| compound | space group | system | method | remark | surface energy σ [J/m^2] |
|---|---|---|---|---|---|
| Nb3Al2 | P4/mbm | (100) facet, 10.4 Å thick | HSE06 | doubtful: it includes the strain energy of another functional's geometry | 2.76 |
| Ti2RhNiSb2 | R3m | (11-20) facet, 6.3 Å thick | PBEsol | - | 1.50 |
| BaCa2Mg | P4mm | (110) facet, 11.6 Å thick | r2SCAN+SOC | doubtful: it includes the strain energy of another functional's geometry | 0.46 |
| CaZrP | P4/nmm | (100) facet, 18.5 Å thick | r2SCAN+SOC | doubtful: it includes the strain energy of another functional's geometry | 1.27 |
| Ag2HgGeSe3Te | Cm | (010) facet, 8.4 Å thick | PBEsol | - | 0.29 |
| MnFe2F8 | I-42m | (110) facet, 10.0 Å thick | r2SCAN | not the ground state | 0.61 |
| La2AgCu | Pmc2_1 | (110) facet, 7.3 Å thick | WC | doubtful: it includes the strain energy of another functional's geometry | 1.26 |
| CdZnO2 | Cmc21 | (010) surface, 12.6 Å film | r2SCAN | - | 1.25 |
| AgCuSnTe3 | P2_1/m | (010) facet, 4.3 Å thick | r2SCAN | doubtful: it includes the strain energy of another functional's geometry | 0.27 |
| LaSO | Cmce | (110) facet, 10.7 Å thick | PBEsol+D3(BJ) | doubtful: it includes the strain energy of another functional's geometry | 1.42 |
| TaMo5 | P-3m1 | (10-10) facet, 7.7 Å thick | HSE06 | doubtful: it includes the strain energy of another functional's geometry | 3.43 |
| Cd2ZnS2Te | Imm2 | (010) facet, 4.2 Å thick | HSE06 | - | 0.26 |
| hexagonal Gd2O3 | P-3m1 | (11-20) surface, 5.6 Å film | PET-OMat-S+D3(BJ) (machine-learned potential) | - | 1.66 |
| LaRhIn | P-62m | (10-10) facet, 13.1 Å thick | r2SCAN+D3(BJ) | - | 1.32 |
| LaTlSeTe | R3m | (11-20) surface, 6.7 Å film | r2SCAN | - | 0.59 |
| InAl5As6 | C2 | (100) facet, 6.1 Å thick | HSEsol | doubtful: it includes the strain energy of another functional's geometry | 0.92 |
| MgAgBi | F-43m | (110) surface, 16.4 Å film | PET-OMat-S (machine-learned potential) | - | 0.45 |
| Zr3Fe2Cu | P4/mmm | (110) facet, 4.4 Å thick | PBEsol | - | 1.73 |
| Sr2CaAg6 | P6/mmm | (10-10) facet, 21.2 Å thick | PET-OMAD-S (machine-learned potential) | - | 0.78 |
| Cu2HgSiSe2Te2 | Fmm2 | (110) facet, 11.8 Å thick | PET-OMat-S (machine-learned potential) | - | 0.33 |
| D022 MoNi3 | I4/mmm | (100) facet, 5.3 Å thick | HISS | doubtful: it includes the strain energy of another functional's geometry | 2.92 |
| SrPdNiGa5 | Imm2 | (100) surface, 10.0 Å film | PBEsol | - | 1.11 |
| InSnBi | P3m1 | (11-20) facet, 3.4 Å thick | HSE06 | doubtful: it includes the strain energy of another functional's geometry | 0.37 |
| Pd2Cu2Sn | C2/m | (001) facet, 13.6 Å thick | r2SCAN | - | 1.58 |